DFT results

GaP (No. 136) (temperature: 300, bands: hse06, carriers: holes, doping: 19) was studied in AMSET (r2SCAN's bands fitted to HSE06's, with spin-orbit coupling), where its Seebeck coefficient with 10¹⁹ holes per cm³ at 300 K by AMSET equals 307 μV/K, its peak power factor with holes at 300 K by AMSET equals 22.2 μW/(cm K²), its peak power factor with holes at 300 K by AMSET along the best axis equals 24.6 μW/(cm K²), its ratio of the best axis's peak power factor with holes at 300 K by AMSET to the worst axis's at that doping equals 1.4 and its peak figure of merit with holes at 300 K for an assumed lattice equals 0.43.